Formula	Case	Method	Remark	Result
amorphous Ga-Zn oxide (Ga:Zn = 1:1)	O atom (bonded to 2 Ga and 1 Zn at 1.87 to 2.02 Å), defect-free, quenched sample 6	r2SCAN with semicore states	such values missed their lab check; a learned potential made the glass	¹⁷O quadrupole coupling C_Q (eQV_zz/h) 5.59 MHz
gallium zinc oxide (amorphous, 5 Ga per 1 Zn)	O atom (bonded to 2 Ga and 1 Zn; 2.59 Å from the defect) at interstitial H (charge -1; as H on metal; nearest metals Ga at 1.6 Å, Ga at 2.3 Å, Ga at 2.8 Å, Ga at 2.9 Å and Zn at 3.0 Å)	HSE06 on r2SCAN geometries	such values missed their lab check; a learned potential made the glass; usually not the lowest form at this charge	¹⁷O quadrupole coupling C_Q (eQV_zz/h) 5.37 MHz
amorphous In-Ga-Zn-O (In:Ga:Zn = 1:4:1)	O atom (bonded to 2 Ga and 1 Zn at 1.81 to 2.09 Å), defect-free, melt-quenched sample 5	r2SCAN with semicore states	such values missed their lab check; a learned potential made the glass	¹⁷O quadrupole coupling C_Q (eQV_zz/h) 4.44 MHz
amorphous In-Ga-Zn oxide (In:Ga:Zn = 1:2:1)	O atom (bonded to 1 In, 2 Ga and 1 Zn at 1.88 to 2.21 Å), defect-free, quenched sample 6	r2SCAN with semicore states	such values missed their lab check; a learned potential made the glass; the sign means little, as η is near 1	¹⁷O quadrupole coupling C_Q (eQV_zz/h) -2.42 MHz
In₂O₃ in the amorphous phase	O atom (bonded to 4 In; 3.68 Å from the defect) at interstitial H (charge +1; as a hydroxyl; nearest metals In at 2.4 Å, In at 2.6 Å, In at 2.7 Å, In at 2.9 Å and In at 3.0 Å)	r2SCAN	such values missed their lab check; a learned potential made the glass	¹⁷O quadrupole coupling C_Q (eQV_zz/h) -3.40 MHz; quadrupole asymmetry parameter η 0.77
indium zinc oxide (amorphous, 1 In per 3 Zn)	O atom (bonded to 1 In and 3 Zn; to 4 Zn without the defect; 3.83 Å from the defect) at an O vacancy holding one H (charge -1; as H on metal; the missing O was bonded to 3 In and 1 Zn; nearest metals Zn at 1.8 Å, In at 1.9 Å, Zn at 2.0 Å, In at 2.8 Å and In at 3.7 Å)	r2SCAN	such values missed their lab check; a learned potential made the glass; it may ionize in a larger cell; metals trap two of the electrons, and in HSE06 such forms are almost never as stable as charge +1; includes a lasting rearrangement of the glass	¹⁷O quadrupole coupling C_Q (eQV_zz/h) 1.90 MHz; quadrupole asymmetry parameter η 0.26
amorphous In-Ga-Zn-O (In:Ga:Zn = 3:1:1)	O atom (neighbours Ga at 1.88 Å (which has 4 O), Zn at 2.14 Å (4 O), In at 2.14 Å (5 O), In at 2.18 Å (6 O); 2.6 Å from the defect) at an O vacancy (charge 0; the missing O was bonded to 2 In and 2 Zn; nearest metals Zn at 1.4 Å, Zn at 1.5 Å, In at 2.4 Å, In at 2.6 Å and Zn at 3.6 Å)	HSE06 on r2SCAN geometries	such values missed their lab check; a learned potential made the glass	¹⁷O quadrupole coupling C_Q (eQV_zz/h) 3.36 MHz; quadrupole asymmetry parameter η 0.68
amorphous In-Ga-Zn oxide (In:Ga:Zn = 2:3:1)	O atom (bonded to 1 In, 1 Ga and 1 Zn; 3.49 Å from the defect) at interstitial H (charge -1; as H on metal; nearest metals Ga at 1.6 Å, Ga at 2.3 Å, Ga at 2.5 Å, Ga at 2.7 Å and Ga at 3.0 Å)	HSE06 on r2SCAN geometries	such values missed their lab check; a learned potential made the glass; usually not the lowest form at this charge	¹⁷O quadrupole coupling C_Q (eQV_zz/h) 5.02 MHz
indium gallium oxide (amorphous, 2 In per 1 Ga)	O atom (bonded to 4 In; 2.57 Å from the defect) at interstitial H (charge +1; as a hydroxyl; nearest metals In at 2.5 Å, In at 2.7 Å, In at 2.7 Å, In at 2.8 Å and In at 2.9 Å)	r2SCAN	such values missed their lab check; a learned potential made the glass	¹⁷O quadrupole coupling C_Q (eQV_zz/h) 1.69 MHz; quadrupole asymmetry parameter η 0.86
amorphous In-Ga-Zn-O (In:Ga:Zn = 2:1:1)	O atom (bonded to 1 In and 2 Ga; 2.72 Å from the defect) at interstitial H (charge -1; as H on metal; nearest metals Ga at 1.6 Å, In at 2.6 Å, Ga at 2.7 Å, Zn at 2.7 Å and Ga at 2.8 Å)	HSE06 on r2SCAN geometries	such values missed their lab check; a learned potential made the glass; usually not the lowest form at this charge	¹⁷O quadrupole coupling C_Q (eQV_zz/h) -5.00 MHz
amorphous In-Ga-Zn-O (In:Ga:Zn = 5:1:3)	O atom (bonded to 1 In, 1 Ga and 1 Zn; 2.69 Å from the defect) at an O vacancy (charge +2; the missing O was bonded to 1 In, 1 Ga and 1 Zn; nearest metals Ga at 1.8 Å, Zn at 2.1 Å, In at 2.4 Å, Zn at 3.3 Å and In at 3.4 Å)	HSE06 on r2SCAN geometries	such values missed their lab check; a learned potential made the glass; the sign means little, as η is near 1	¹⁷O quadrupole coupling C_Q (eQV_zz/h) -2.88 MHz
indium zinc oxide (amorphous, 1 In per 2 Zn)	O atom (bonded to 1 In and 3 Zn; 3.85 Å from the defect) at interstitial H (charge +1; as a hydroxyl; nearest metals Zn at 2.4 Å, Zn at 2.5 Å, In at 2.7 Å, In at 2.7 Å and Zn at 3.0 Å)	LAK on r2SCAN geometries	such values missed their lab check; a learned potential made the glass	¹⁷O quadrupole coupling C_Q (eQV_zz/h) 2.56 MHz
amorphous In-Ga-Zn oxide (In:Ga:Zn = 1:3:6)	O atom (bonded to 1 In, 1 Ga and 2 Zn; 3.75 Å from the defect) at interstitial H (charge -1; as a hydroxyl; nearest metals Zn at 2.5 Å, Zn at 2.6 Å, In at 2.7 Å, In at 2.8 Å and In at 3.1 Å)	r2SCAN	such values missed their lab check; a learned potential made the glass; metals trap two of the electrons, and in HSE06 such forms are almost never as stable as charge +1	¹⁷O quadrupole coupling C_Q (eQV_zz/h) -1.61 MHz; quadrupole asymmetry parameter η 0.69
amorphous InGaZnO4 of low density (5.53 g/cm³)	O atom (bonded to 2 In, 1 Ga and 1 Zn; 2.79 Å from the defect) at two interstitial H from a split H2 (charge 0; as one H on metal and a hydroxyl; the metals nearest to either H are Zn at 1.6 Å, Ga at 2.4 Å, Zn at 2.5 Å, Ga at 2.6 Å and Zn at 2.7 Å)	LAK on r2SCAN geometries	such values missed their lab check; a learned potential made the glass	¹⁷O quadrupole coupling C_Q (eQV_zz/h) 1.82 MHz
amorphous In-Ga oxide (In:Ga = 1:1)	O atom (bonded to 1 In and 2 Ga; 2.78 Å from the defect) at interstitial H (charge -1; as H on metal; nearest metals Ga at 1.6 Å, In at 2.0 Å, Ga at 2.7 Å, In at 2.7 Å and Ga at 3.3 Å)	HSE06 on r2SCAN geometries	such values missed their lab check; a learned potential made the glass; usually not the lowest form at this charge	¹⁷O quadrupole coupling C_Q (eQV_zz/h) 5.33 MHz
indium zinc oxide (amorphous, 1 In per 1 Zn)	O atom (bonded to 2 In and 2 Zn at 1.97 to 2.24 Å), defect-free, melt-quenched sample 7	r2SCAN with semicore states	such values missed their lab check; a learned potential made the glass	¹⁷O quadrupole coupling C_Q (eQV_zz/h) -2.11 MHz
amorphous In-Ga-Zn oxide (In:Ga:Zn = 2:1:3)	O atom (bonded to 2 In and 1 Ga; 3.78 Å from the defect) at interstitial H (charge +1; as a hydroxyl; nearest metals In at 2.5 Å, Zn at 2.6 Å, In at 2.6 Å, Zn at 2.7 Å and Zn at 2.8 Å)	LAK on r2SCAN geometries	such values missed their lab check; a learned potential made the glass	¹⁷O quadrupole coupling C_Q (eQV_zz/h) 4.91 MHz
amorphous In-Zn oxide (In:Zn = 1:5)	O atom (bonded to 4 Zn; 2.49 Å from the defect) at an O vacancy holding two H (charge 0; as two H on metals; the missing O was bonded to 4 Zn; nearest metals Zn at 1.9 Å, Zn at 1.9 Å, Zn at 2.3 Å, Zn at 2.4 Å and Zn at 3.1 Å)	HSE06 on r2SCAN geometries	such values missed their lab check; a learned potential made the glass	¹⁷O quadrupole coupling C_Q (eQV_zz/h) 2.96 MHz
amorphous Ga-Zn oxide (Ga:Zn = 2:1)	O atom (bonded to 2 Ga and 1 Zn; 3.14 Å from the defect) at an O vacancy (charge 0; the missing O was bonded to 3 Ga; nearest metals Ga at 1.5 Å, Ga at 1.9 Å, Ga at 2.2 Å, Ga at 3.1 Å and Zn at 3.4 Å)	r2SCAN	such values missed their lab check; a learned potential made the glass; includes a lasting rearrangement of the glass	¹⁷O quadrupole coupling C_Q (eQV_zz/h) 4.13 MHz; quadrupole asymmetry parameter η 0.19
amorphous Ga2O3	O atom (bonded to 3 Ga; 3.93 Å from the defect) at interstitial H (charge -1; as a hydroxyl; nearest metals Ga at 2.4 Å, Ga at 2.5 Å, Ga at 2.8 Å, Ga at 3.0 Å and Ga at 3.0 Å)	HSE06 on r2SCAN geometries	such values missed their lab check; a learned potential made the glass; metals trap two of the electrons; includes a lasting rearrangement of the glass	¹⁷O quadrupole coupling C_Q (eQV_zz/h) 4.93 MHz
amorphous In-Ga-Zn-O (In:Ga:Zn = 5:1:6)	O atom (bonded to 3 In and 1 Ga; 2.86 Å from the defect) at an O vacancy holding two H (charge 0; as one H on metal and a hydroxyl; the missing O was bonded to 2 In and 1 Ga; nearest metals Ga at 1.9 Å, In at 2.3 Å, In at 2.5 Å, Zn at 3.2 Å and Zn at 3.8 Å)	HSE06 on r2SCAN geometries	such values missed their lab check; a learned potential made the glass; it may ionize in a larger cell	¹⁷O quadrupole coupling C_Q (eQV_zz/h) -3.78 MHz
indium gallium oxide (amorphous, 1 In per 5 Ga)	O atom (of a hydroxyl; neighbours Ga at 1.83 Å (which has 4 O); H at 0.983 Å; 0.98 Å from the defect) at interstitial H (charge -1; as a hydroxyl; nearest metals Ga at 2.3 Å, Ga at 2.5 Å, Ga at 2.6 Å, Ga at 2.7 Å and Ga at 2.7 Å)	r2SCAN	such values missed their lab check; a learned potential made the glass; metals trap two of the electrons, and in HSE06 such forms are almost never as stable as charge +1; includes a lasting rearrangement of the glass; the sign means little, as η is near 1	¹⁷O quadrupole coupling C_Q (eQV_zz/h) 5.67 MHz; quadrupole asymmetry parameter η 0.97
amorphous Ga-Zn oxide (Ga:Zn = 1:2)	O atom (bonded to 4 Zn at 1.96 to 2.06 Å), defect-free, quenched sample 3	LAK on r2SCAN geometries	such values missed their lab check; a learned potential made the glass	¹⁷O quadrupole coupling C_Q (eQV_zz/h) 2.71 MHz
indium zinc oxide (amorphous, 5 In per 1 Zn)	O atom (bonded to 3 In; to 4 In without the defect; 3.71 Å from the defect) at an O vacancy (charge +2; the missing O was bonded to 4 In; nearest metals In at 2.2 Å, In at 2.2 Å, In at 2.4 Å, In at 2.4 Å and In at 3.0 Å)	HSE06 on r2SCAN geometries	such values missed their lab check; a learned potential made the glass; the sign means little, as η is near 1	¹⁷O quadrupole coupling C_Q (eQV_zz/h) 2.72 MHz